Computed values

Q: What does r2SCAN give for VMn6Ge (#123)?
A: The mean atomic volume is 14 Å³/atom.

Q: What does r2SCAN give for Sc2Mn3Al (#5)?
A: The mean atomic volume is 18 Å³/atom.

Task: estimate the r2SCAN result for Zr6AuIn (#200).
Answer: mean atomic volume 22 Å³/atom

Q: What does r2SCAN give for ZrTiAs2 (P-3m1)?
A: The mean atomic volume is 19 Å³/atom.

Q: What does r2SCAN give for CaBi2OsO8 (#10)?
A: The mean atomic volume is 15 Å³/atom.

Q: What does r2SCAN give for Pu3Au4Zn2 (#12)?
A: The mean atomic volume is 21 Å³/atom.

Q: What does r2SCAN give for Sc3CuGe3 (#12)?
A: The mean atomic volume is 18 Å³/atom.

Task: estimate the r2SCAN result for K3ReO4 (#121).
Answer: mean atomic volume 18 Å³/atom

Q: What does r2SCAN give for Zr8NbBi2 (#12)?
A: The mean atomic volume is 23 Å³/atom.

Q: What does r2SCAN give for Hf3MnRh2 (#123)?
A: The mean atomic volume is 17 Å³/atom.

Task: estimate the r2SCAN result for CaY2Ga6 (#191).
Answer: mean atomic volume 21 Å³/atom

Q: What does r2SCAN give for Ti6NbAl5 (Cmmm)?
A: The mean atomic volume is 16 Å³/atom.

Q: What does r2SCAN give for Zn3Al2SeS5 (#146)?
A: The mean atomic volume is 21 Å³/atom.

Q: What does r²SCAN+rVV10 give for ZrTi4Te8 (#166)?
A: The mean atomic volume is 27 Å³/atom.

Task: estimate the r2SCAN result for Ti3PdPt2Zn2Al (#38).
Answer: mean atomic volume 15 Å³/atom

Q: What does r2SCAN give for Mn2Pd5Ge (#55)?
A: The mean atomic volume is 15 Å³/atom.

Task: estimate the r2SCAN result for Mo2Rh3Zn (P4/mmm).
Answer: mean atomic volume 14 Å³/atom

Task: estimate the r2SCAN result for La4Pd3Ga (Pmm2).
Answer: mean atomic volume 26 Å³/atom

Q: What does r2SCAN give for CoIr5 (P-62m)?
A: The mean atomic volume is 14 Å³/atom.

Task: estimate the r2SCAN result for Y4SiAsSe2 (#10).
Answer: mean atomic volume 25 Å³/atom

Task: estimate the r2SCAN result for Y2BiOsO8 (Cmmm).
Answer: mean atomic volume 14 Å³/atom

Q: What does r2SCAN give for K2Zn2TeO6 (#12)?
A: The mean atomic volume is 14 Å³/atom.

Q: What does r²SCAN+U give for SrLa3Fe4O12 (#6)?
A: The mean atomic volume is 12 Å³/atom.

Q: What does r2SCAN give for Ca2Ir3GaGe4 (#115)?
A: The mean atomic volume is 18 Å³/atom.

Task: estimate the r²SCAN+U result for CrRhO4 (#65).
Answer: mean atomic volume 10 Å³/atom

Task: estimate the r2SCAN result for Zr6IrGa2 (#189).
Answer: mean atomic volume 20 Å³/atom

Q: What does r2SCAN give for GdIr4B4 (P42/n)?
A: The mean atomic volume is 13 Å³/atom.

Task: estimate the r²SCAN+rVV10 result for Dy6CoTe2 (#189).
Answer: mean atomic volume 26 Å³/atom

Task: estimate the r²SCAN+rVV10 result for RbK2MnS4 (#121).
Answer: mean atomic volume 30 Å³/atom

Task: estimate the r2SCAN result for Ca2MgAu3Ge4 (#115).
Answer: mean atomic volume 21 Å³/atom

Q: What does r2SCAN give for K3GdF6 (#14)?
A: The mean atomic volume is 19 Å³/atom.

Task: estimate the r²SCAN+rVV10 result for PuBr4 (#12).
Answer: mean atomic volume 33 Å³/atom